According to DFT-HSE06, a neutral missing Se atom in HgGa2Se2Te2 (space group C2) (35-atom cell) has a calculated maximum gap around the Fermi energy of 1.656 eV and a calculated HOMO-LUMO gap of 1.656 eV. According to SCAN+rVV10, Ge2BiSb3Te8 (space group Cm) (remark: doubtful: it includes the strain energy of another functional's geometry) has an energy of mixing ΔE_mix (reference states: GeSb2Te4 and GeBi2Te4, both in space group R3m) of 1.327 meV per atom. According to DFT (LDA), LaAg2Zn2(100) surface (space group I4/mmm) (6.4 Å film) has a calculated energy band gap of 0.0 eV. According to DFT-PBEsol, WAs(110) surface (space group I41md) (7.1 Å film) has an electronic density of states near the Fermi level (within about 0.2 eV) of 0.600 states/eV per atom. At the DFT-PBEsol level, the (010) surface of BeZnS2 (space group Cm) (7.2 Å film) shows an electron affinity of 3.3 eV. At the DFT-HSE06 level, Ru2PtAl3(101) surface (space group P4/mmm) (8.6 Å film) shows an electronic density of states near the Fermi level (within about 0.2 eV) of 0.312 states/eV per atom. According to HSE12, the (10-10) surface of MnCu4In (space group P63mc) (4.2 Å film) has an electronic density of states near the Fermi level (within about 0.2 eV) of 0.367 states/eV per atom and a spin polarization around the Fermi energy of -0.48 %. According to DFT-PBEsol, a neutral missing Si atom (site 3 of 3) in Co2Ni2Si3Ge5 (space group Cm) (36-atom cell) has an electronic density of states near the Fermi level (within about 0.4 eV) of 0.347 states/eV per atom.